Simulation summary

Crystal & Method & Result \\
\hline
Bi2In4S9 (001) on top of BiAlO3 (11-20) & r2SCAN+rVV10 & shortest distance across the interface 2.14 Å \\
P63/mmc Ru(10-10) on Fm-3m LaP(100) & r2SCAN+rVV10 & shortest distance across the interface 2.28 Å; interface dipole Δ 1.35 eV \\
hexagonal carbon (0001) on top of silver indium telluride (110) & r2SCAN+rVV10 & shortest distance across the interface 3.61 Å; interface dipole Δ -0.17 eV \\
nickel monosilicide (001) on top of magnesium fluoride (100) & r2SCAN+rVV10 & shortest distance across the interface 1.71 Å; interface dipole Δ 0.30 eV \\
zinc tin arsenide (100) on top of cubic cadmium sulfide (100), fit 2 & r2SCAN+rVV10 & minimum film–substrate interatomic distance 2.36 Å \\
monoclinic bismuth vanadate (010) on top of rhombohedral lanthanum aluminate (01-12) & r2SCAN+rVV10 & shortest distance across the interface 2.09 Å \\
magnesium (10-10) on top of tin telluride (100) & r2SCAN+rVV10 & shortest distance across the interface 3.01 Å; interface dipole Δ -0.39 eV \\
VNi3 (101) on top of palladium diselenide (001) & r2SCAN+rVV10 & shortest distance across the interface 2.23 Å; interface dipole Δ -1.03 eV \\
P42/mnm IrO2(100) on Fm-3m NaH(100) & r2SCAN+rVV10 & shortest distance across the interface 1.56 Å; interface dipole Δ 1.69 eV \\
palladium silicide (0001) on top of boron phosphide (111)B & r2SCAN+rVV10 & shortest distance across the interface 2.16 Å; interface dipole Δ -0.79 eV \\
bismuth (0001) on top of scandium nitride (100) & r2SCAN+rVV10 & shortest distance across the interface 3.17 Å; interface dipole Δ 0.42 eV \\
niobium disilicide (0001) on top of hexagonal boron nitride (0001) & r2SCAN+rVV10 & shortest distance across the interface 2.97 Å; interface dipole Δ 0.55 eV \\
Fd-3m Si(111) on R-3c TeO3(10-11) & r2SCAN+rVV10 & shortest distance across the interface 1.61 Å \\
tantalum diboride (0001) on top of neodymium oxyselenide (0001) & r2SCAN+rVV10 & shortest distance across the interface 2.00 Å; interface dipole Δ 2.00 eV \\
Pt3Te4 (0001) on top of Ba2PdF6 (111) & r2SCAN+rVV10 & shortest distance across the interface 2.97 Å; interface dipole Δ 0.28 eV \\
boron arsenide (110) on top of PZT 50/50 (100) [perovskite (110)] & r2SCAN+rVV10 & shortest distance across the interface 1.39 Å \\
Zr3AlN (021) on top of zirconium(IV) nitride (100) & r2SCAN+rVV10 & shortest distance across the interface 2.04 Å; interface dipole Δ 0.56 eV \\
P63/mmc NiAs(10-10) on P-1 HfZrO4(001) [baddeleyite (001)] & r2SCAN+rVV10 & shortest distance across the interface 1.85 Å; interface dipole Δ 0.34 eV \\
CaAg (010) on top of beryllium oxide (0001)A & r2SCAN+rVV10 & shortest distance across the interface 2.25 Å; interface dipole Δ 1.26 eV \\
Sb2Te (0001) on top of silicon (111) & r2SCAN+rVV10 & shortest distance across the interface 2.63 Å \\
dysprosium dihydride (110) on top of Ca3Ti2O7 (100) & r2SCAN+rVV10 & shortest distance across the interface 2.25 Å; interface dipole Δ 0.29 eV \\
Ru5Si3 (110) on top of germanium (110) & r2SCAN+rVV10 & shortest distance across the interface 2.44 Å; interface dipole Δ 0.22 eV \\
Fd-3m C(110) on Pn-3m Cu2O(110) & r2SCAN+rVV10 & shortest distance across the interface 1.97 Å \\
P-421c Pd4S(001) on Fm-3m CaS(100) & r2SCAN+rVV10 & shortest distance across the interface 2.33 Å; interface dipole Δ 1.27 eV \\